Computed values

Li5Pt4 in P-3m1 | GGA-PBEsol | E_form -0.5 eV/atom
Na2Ta2O5F2 in P21 | r²SCAN | total magnetic moment per atom 0.0 μ_B/atom
Ba5Hf3Sb2O15 in C2/m | r²SCAN | volume 15 Å³/atom
RbAg2PS4 in I-42m | r2SCAN+rVV10 | volume 23 Å³/atom
Hf2ReAg in P4/mmm | r²SCAN | volume 19 Å³/atom
Ra2BiTaO6 in I4/m | HSE | calculated direct gap E_g^dir 3.81 eV
Cu2In in Fd-3m | r²SCAN | total magnetic moment per atom 0.0 μ_B/atom
MgIn2SnP4 in P-42m | r2SCAN+rVV10 | E_form -0.4 eV/atom